Compound & Symmetry & Case & Method & Remark & Result \\
\hline
NO adsorbed on Ni/Si-terminated NiSi(010) (axes b < a < c) & - & - & detailed balance with unit sticking on rev-vdW-DF2 & this method missed its lab check on binding energies & log10 of the desorption rate constant in s⁻¹ at 200 °C -10.2; log10 of the desorption rate constant in s⁻¹ at 300 °C -5.4; log10 of the desorption rate constant in s⁻¹ at 400 °C -2.1 \\
a (111) superlattice of perovskite SrTiO3 and SrZrO3 & - & 1 and 1 cation planes in turn, stress-free, space group P21/c, pseudocubic axes a ≤ b ≤ c & DFT (PBEsol) & not checked against measurements & a-axis length 3.985 Å; b 3.996 Å; lattice parameter c 3.996 Å; V$_f$.u. 63.63 Å3; average cation–anion–cation bond angle between linked octahedra 161.8 degrees; largest absolute difference between a cell angle and 90° 0.1 degrees \\
dissociation of gaseous Rh(C$_2$H$_4$) into Rh and C$_2$H$_4$ & - & - & ωB97M-V//ωB97X-D3(BJ) & not checked against measurements; a ground state's spin is unsure; an atom's spin-orbit lowering may be too small & energy required to break the bond at T = 0 K 1.83 eV \\
cubic CdTe (cadmium(II) telluride) & F-43m & extrinsic stacking fault (ESF) on (111), repeated every 49 Å & HSE06 on r2SCAN geometries & a shift away from the gap comes only from the repetition & calculated band gap reduction -0.005 eV; valence band maximum relative to that of the perfect crystal 0.002 eV; conduction band offset relative to the perfect crystal (positive upward) 0.007 eV \\